gas-phase reaction Al(CH3)2Cl → Al(CH3)2 + Cl | ωB97M(2)//PBE0-D3(BJ) (remark: not checked against measurements) | reaction enthalpy at 298 K: 514.0 kJ/mol
Rh2YB2C in I4/mmm, relaxed using the r2SCAN functional | HSE06 | product ρλ of resistivity and mean free path (constant mean free path, along a): 14.4 ×10⁻¹⁶ Ω m² | product ρλ of resistivity and mean free path (constant mean free path, along c): 16.1 ×10⁻¹⁶ Ω m² | product ρλ of resistivity and mean free path (constant mean free path, from the conductivity's mean over directions): 14.9 ×10⁻¹⁶ Ω m²
reaction 13/3 TiSi2(s) + Ti(N(CH3)2)3Cp(g) → 26/3 SiC(s) + 7/3 TiC(s) + 3 TiN(s) + 23/2 H2(g) | r2SCAN+rVV10//rev-vdW-DF2 (remark: this method missed its lab check, putting depositions too far uphill) | electronic reaction energy: -10.16 eV | reaction free energy with each gas at 1 bar (200 °C): -17.71 eV | reaction free energy with each gas at 1 bar (300 °C): -18.75 eV | reaction free energy with each gas at 1 bar (400 °C): -19.81 eV
D022 Al3Hf in I4/mmm, D022 structure | RPBE + Boltzmann transport (remark: the same calculation in r2SCAN missed its lab check) | phonon-limited resistivity at 295 K (along a): 10.3 μΩ cm | phonon-limited resistivity at 295 K (along c): 11.1 μΩ cm | phonon-limited resistivity at 295 K (averaged over directions): 10.5 μΩ cm